First-principles data

ωB97M-V/SMD//B3LYP-D4 run on the aqueous cleavage of the In-O bond of In(OH)2(H2O)-OGa(OH)2(H2O) (a cluster model of an oxide of In, Ga, Zn or Sn, such as IGZO or ITO) by HCl, 3 further explicit waters, etchant at 1 mol/L, its parts already together, a path on which the metal first binds the new group (remark: this method missed its lab check; includes the metal's uptake of water; the metal may hold too few waters; forms with a further bridge, which can be much lower, were left out) finished: electronic energy of the entrance-channel complex relative to the separated-reactant asymptote = -163.6 kJ/mol, ΔE_elec of TS1 (In-Cl formation) vs. separated reactants = -131.4 kJ/mol, electronic energy of the intermediate (bond intact, new non-water ligand on the metal) relative to separated reactants = -182.2 kJ/mol, electronic energy of the second saddle point (In-O breaking) relative to the separated-reactant asymptote = -144.2 kJ/mol, electronic energy of the post-reaction complex with respect to the separated reactants = -148.8 kJ/mol
r2SCAN on r2SCAN+rVV10 geometries run on (101) surface of α-cristobalite SiO2 with a single-silanol density of 4.9 nm⁻², surface O atom (bonded to H and Si, and to Zn of the adsorbate; 0.1 Å below the adsorbate-free surface's top heavy atom) beside the adsorbed product of the step Zn-O-H* + Hf(NMe2)4 → Zn-O-Hf(NMe2)3* + HNMe2 (earlier: ZnMe2 binds at O-H and loses Me as CH4, then H2O replaces the grafted group's Me with OH, releasing CH4), adsorption density 0.61 nm⁻² (remark: the product may have lower forms) finished: O Bader charge (ground state) = -1.48 e, Bader charge of O with the core hole (hole charge included) = -1.04 e
HSE06 run on alpha-silicon nitride (space group P31c, no. 159), sodium interstitial defect (remark: the carriers may be the host's own; a lower state may be missing; a further charge may be stable; this method missed its lab check) finished: sole stable charge state = 1 e
r2SCAN on r2SCAN+rVV10 geometries run on amorphous Al2O3 with 7.2 OH per nm², C atom (bonded to H and 2 C; one of 5 alike) of intact adsorbed benzaldehyde, coverage 0.90 per nm² (remark: one small patch, and a learned potential made the glass; the surface is metastable, as it has a lower form; less sure, as electrons probably drifted into a level that the hole pulls down) finished: Bader charge of C with the core hole (hole charge included) = -1.22 e, Bader electrons gained by the adsorbate upon core-hole creation (overestimates the charge transfer) = 0.10
optB88-vdW//rev-vdW-DF2 run on O* on Mo(110) with 10.7 pre-adsorbed CO* per nm², slab cell with a surface area of 1.12 nm² (remark: the same calculation in rev-vdW-DF2 missed its lab check on clean surfaces) finished: E_f (vs. H2O(g), H2(g)) = -1.03 eV, adsorption energy difference from the bare surface (positive if weaker) = 0.88 eV
rev-vdW-DF2 run on solid phase of Al(NH3)Cl3, molecular solid, Pbca (No. 61), 8 formula units per unit cell finished: crystal density = 1.786 g/cm³, shortest unit-cell edge = 9.801 Å, second-shortest cell length = 9.947 Å, longest lattice parameter = 11.471 Å, lowest Γ-point optical phonon wavenumber = 15 1/cm
PBE0-D3(BJ)/SMD//B3LYP-D4 run on Hf-O bond breaking by HF2⁻(aq) in HfO2 modeled as a Hf(OH)3-OHf(OH)3 cluster, no further explicit waters, etchant at 1 mol/L, a path on which the metal first binds the new group (remark: this method missed its lab check; the change with temperature is unreliable; the metal has fewer neighbors than in many solids, so may react far more easily than its film; the metal may hold too few waters; with so few waters the separated reactants lie too high, so the etchant seems too reactive; ωB97M-V's barriers on metals are below measured ones; forms with a further bridge, which can be much lower, were left out) finished: per-bond log10 TST rate (rate in s⁻¹) for 1 M etchant at T = 80 °C = 4.2
optB88-vdW//rev-vdW-DF2 run on loss of one I atom from adsorbed SiI2OH to the surface, forming SiIOH* and I*, on Si-terminated WSi2(112) in the tetragonal phase (remark: not checked against measurements) finished: reaction energy relative to isolated adsorbed species, without coadsorbate interactions = -0.40 eV
HSE06-D3(BJ)//r2SCAN+rVV10 with a CCSD(T) cluster correction run on CH3-Si(111) (every atop Si site bearing one CH3), etch step (*Si)3Si(CH3) + H2O(g) + H2O(g) → (*Si)2Si(CH3)(OH) + *SiH + H2O(g) (H2O breaking the Si-Si back bond, with a second H2O as the proton's relay), A_cell = 1.15 nm² (remark: r2SCAN+rVV10 missed its lab check on barriers; a higher saddle may lie on the way; the saddle covers only a later part of the step) finished: energy barrier from the adsorbed reactants to the transition state = 3.86 eV, saddle-point energy relative to the separated-reactant asymptote = 3.44 eV
ωB97M-V/SMD//B3LYP-D4 run on first transition state in the aqueous oxidation of the Si-Si bond of Si(SiH3)2(OH)-SiH3 (a cluster model of silicon) by peracetic acid, 3 further explicit waters, etchant at 1 mol/L, multistep oxidation; at this point: Si-O forms finished: bond order (Wiberg) of the Si–Si linkage to the departing fragment = 0.89, intrinsic atomic orbital (IAO) charge on the Si center = 0.59 e, partial charge on the leaving silicon from intrinsic atomic orbital analysis = 0.25 e, Wiberg bond order of the Si–O bond being formed = 0.21
transition-state theory on ωB97M-V//r2SCAN+rVV10 run on amorphous HfO2 with an OH coverage of 6.7 nm⁻², etch step HF(g) → F (on 1 Hf) + H (on 1 O) (HF splitting its H-F bond, starting over Hf and O), 1.19 nm² slab cell (remark: not checked against measurements; one patch of a glass that a learned potential made) finished: log10 of the rate constant (s⁻¹) from the adsorbed state at 25 °C = 8.7, log10 of the rate constant (s⁻¹) from the adsorbed state at 250 °C = 10.3, log10 of the rate constant (s⁻¹) from the adsorbed state at 600 °C = 11.1
r2SCAN run on amorphous In-Ga oxide (In:Ga = 1:1), O atom (bonded to 2 In and 1 Ga; 3.33 Å from the defect) at an O vacancy (charge 0; the missing O was bonded to 2 In and 1 Ga; nearest metals Ga at 1.7 Å, In at 1.9 Å, In at 2.0 Å, Ga at 3.7 Å and In at 3.7 Å) (remark: not checked against measurements; a learned potential made the glass; the structure isn't a minimum in HSE06; with the core hole its sign may differ) finished: initial-state O 1s core-level binding energy shift relative to the O average in the defect-free film = 0.18 eV, O 1s binding energy shift in the initial-state approximation, relative to the same atom without the defect = 0.07 eV
scalar-relativistic PBE0 run on an isolated pair of neutral He and Nb atoms, lowest electronic state found, relative to the separate atoms (remark: not checked against measurements) finished: pair potential V(r) at r = 0.3 Å = 744.4 eV, pair potential V(r) at r = 0.35 Å = 534.3 eV, pair potential V(r) at r = 0.4 Å = 389.1 eV, pair potential V(r) at r = 0.45 Å = 286.2 eV, pair potential V(r) at r = 0.5 Å = 213.0 eV, pair potential V(r) at r = 0.6 Å = 122.5 eV
harmonic transition-state theory on optB88-vdW//rev-vdW-DF2 run on cyclo[CH(SiCl)CHCHCHCH](a) → cyclo[CH(Si)CHCHCHCH](a) + Cl(a) step on a Mo3Si(110) slab with Si termination (remark: the same calculation in rev-vdW-DF2 missed its lab check on barriers) finished: decadic logarithm of the forward rate coefficient in s⁻¹ at 200 °C = 8.1, decadic logarithm of the forward rate coefficient in s⁻¹ at 300 °C = 9.2, decadic logarithm of the forward rate coefficient in s⁻¹ at 400 °C = 10.0, log10 of the reverse rate constant in s⁻¹ at 300 °C, per site at unit coverages = 10.5
LAK on r2SCAN geometries run on In-Ga-Zn oxide (amorphous, 10:1:1 metal atomic ratio), O atom (bonded to 4 In; to 3 In without the defect; 3.56 Å from the defect) at an O vacancy (charge 0; the missing O was bonded to 2 In and 1 Zn; nearest metals In at 1.7 Å, In at 1.9 Å, Zn at 2.1 Å, In at 3.4 Å and In at 3.5 Å) (remark: such values missed their lab check; a learned potential made the glass; it may ionize in a larger cell) finished: electric quadrupole coupling constant C_Q of the O-17 nucleus = 4.53 MHz
optB88-vdW//rev-vdW-DF2 run on SiI2CH2CHCH2* → CH2CHCH2* + SiI2* on Si-terminated RhSi(011) (MnP type, lattice parameters b < a < c) (remark: not checked against measurements) finished: reaction energy relative to isolated adsorbed species, without coadsorbate interactions = -0.12 eV
r2SCAN ΔSCF on HSE06 geometries run on pseudomorphic Al0.25Ga0.75N on GaN(0001), Ga atom (bonded to 4 N at 1.95 to 1.96 Å; 3.4 Å from the defect's centre; 4.2 Å into the Al0.25Ga0.75N from the interface at the Ga face (0001) of GaN) at interstitial H (charge +1; 5.4 Å into the Al0.25Ga0.75N from the interface at the Ga face (0001) of GaN) in a stack (remark: atoms' shifts narrowly missed their lab check; one small model of the interface; the alloy is an ordered stand-in; includes this model's interface dipole) finished: Ga 2p core-level shift relative to the mean binding energy inside defect-free GaN = 0.46 eV
PBE0-D3(BJ)/SMD//B3LYP-D4 run on Si(OH)2F–OSi(OH)3 + H3O⁺(aq) (Si–O acid hydrolysis, SiO2 cluster model), 3 added explicit waters, c(etchant) = 1 mol/L, along the associative path (remark: this method missed its lab check; probably too high, as the hydronium must stay beside the bond) finished: maximum Gibbs energy rise from the reactants or any minimum to a later transition state at 25 °C = 75.6 kJ/mol, per-bond log10 TST rate (rate in s⁻¹) for 1 M etchant at T = 25 °C = -0.5
PBE0-D3(BJ) run on gas-phase reaction YCp2(NMe2) → YCp2 + NMe2 (remark: not checked against measurements) finished: ΔH_diss(298 K) of the bond = 337.8 kJ/mol, entropy of reaction at 298 K and 1 bar = 201 J/(mol K)
B3LYP-D4/C-PCM run on breaking of the silicon-silicon bond in SiH2(OH)-Si(SiH3)3 (a molecular model of silicon) by HF under aqueous conditions, 3 added explicit waters, c(etchant) = 1 mol/L, along the associative path (remark: this method missed its lab check) finished: ΔG at 25 °C from the lower to the upper of the two points defining the ωB97M-V barrier = 66.5 kJ/mol
transition-state theory on CCSD(T)//PBE0-D3(BJ) run on gas-phase reaction BH2(NEtMe) → BH + HNEtMe (remark: not checked against measurements; the saddle lies below the separated products) finished: common logarithm of the unimolecular rate coefficient in the high-pressure limit (s⁻¹), 200 °C = -36.2, common logarithm of the unimolecular rate coefficient in the high-pressure limit (s⁻¹), 300 °C = -26.8, common logarithm of the unimolecular rate coefficient in the high-pressure limit (s⁻¹), 400 °C = -20.6
PBEsol on HSE06 geometries run on monoclinic zirconium oxide, carbon on the oxygen site, charge +1, spin 1/2, on the O site with 3 Zr at a mean 2.09 Å, about C1 symmetry, nucleus: O with 1 C at 1.38 Å and 3 Zr at 2.13 to 2.80 Å, 1.38 Å from the atom with the most spin (remark: this charge is never the stable one) finished: isotropic hyperfine interaction with the oxygen-17 nucleus = -6.25 MHz, ¹⁷O anisotropic HFCC A_aniso (A∥ = A_iso + 2A_aniso) = -20.3 MHz, eQV_zz/h at the ¹⁷O nucleus = -6.78 MHz, net unpaired spin inside the atomic Voronoi polyhedron = 0.126 electrons
transition-state theory on PBEsol with r2SCAN+rVV10's prefactor run on single Y adatom on one-layer MoS2 (remark: the same calculation in r2SCAN+rVV10 missed its lab check on barriers) finished: k_hop per path along the easiest direction (T = 25 °C) = 5.6e+06 s⁻¹, k_hop per path along the easiest direction (T = 100 °C) = 8.7e+07 s⁻¹, k_hop per path along the easiest direction (T = 250 °C) = 2e+09 s⁻¹, k_hop per path along the easiest direction (T = 400 °C) = 1.1e+10 s⁻¹
HSE06 ΔSCF on r2SCAN geometries run on amorphous In-Ga oxide (In:Ga = 3:1), In atom (neighbours O at 2.05, 2.14, 2.15, 2.19 and 2.19 Å; nearest metal Ga at 3.11 Å), defect-free, quenched sample 3 (remark: not checked against measurements; a learned potential made the glass) finished: In 3d chemical shift in binding energy, referenced to the average of all In sites in the defect-free film = 0.37 eV
HSE06 run on α-germanium, fluorine interstitial defect, lowest formation energy configuration for each q finished: triply degenerate eigenvalue of the elastic dipole tensor (q = -1, E_F = E_v, > 0 for dilatation of the crystal) = 2.8 eV
r2SCAN run on amorphous In-Ga-Zn oxide (In:Ga:Zn = 3:1:2), O atom (bonded to 3 In and 1 Zn at 2.03 to 2.55 Å), defect-free, quenched sample 1 (remark: such values missed their lab check; a learned potential made the glass) finished: electric quadrupole coupling constant C_Q of the O-17 nucleus = 1.61 MHz, η_Q = 0.81
r2SCAN-D4//ωB97X-D3(BJ) run on gas-phase dissociation BH2(OtBu) → BH2 + OtBu (remark: not checked against measurements) finished: bond dissociation energy (BDE) at 0 K = 5.71 eV
HSE06 on r2SCAN geometries run on an extra K atom in amorphous CaMgSi2O6, Fermi level at mid-gap (remark: not checked against measurements; a learned potential made the glass) finished: preferred charge state = 1 e
HSE06 on r2SCAN geometries run on InAs (F-43m) with Ge on 3.7% of the As sites (6.6×10²⁰ cm⁻³), periodic array of neutral dopants, at the undoped r2SCAN+rVV10 lattice, no spin-orbit coupling (remark: not checked against measurements) finished: zone-folding-corrected Fermi velocity ratio v_F(doped)/v_F(undoped band) = 1.01, Fermi-surface spectral weight of the unfolded band = 83 %, germanium admixture in the band at the Fermi energy = 10 %, projected weight of the undoped band on the atom to be replaced, at the Fermi surface = 2.7 %
CCSD(T)//ωB97X-D3(BJ) run on gas-phase ion-pair formation e⁻ + Mg(NEtMe)(OH) → Mg(OH)⁻ + NEtMe⁺ (rearranged) + e⁻ (remark: not checked against measurements) finished: 0 K thermochemical threshold energy = 7.07 eV
r2SCAN on HSE06 geometries run on 4H-silicon carbide (space group P6_3mc, no. 186), fluorine on the carbon site neighboring nitrogen on the carbon site, 4H polytype, charge -1, spin 1/2, on the hexagonal site of C and the quasi-cubic site of C, about C1 symmetry, nucleus: Si with 3 C at 1.88 to 1.96 Å and 1 F at 2.01 Å, with the most spin (remark: the isotropic part lacks core polarization) finished: ²⁹Si a_iso = -358 MHz, anisotropic part b of the silicon-29 hyperfine interaction (where A∥ = a + 2b) = -28.4 MHz
r2SCAN-D4/SMD//B3LYP-D4 run on the aqueous cleavage of the Si-O bond of Si(OH)3-OSiH3 (a cluster model of SiO2) by H3PO4, 3 further explicit waters, etchant at 1 mol/L, an alternative to the lowest path found, associative path (remark: this method missed its lab check) finished: maximum Gibbs energy rise from the reactants or any minimum to a later transition state at 25 °C = 73.8 kJ/mol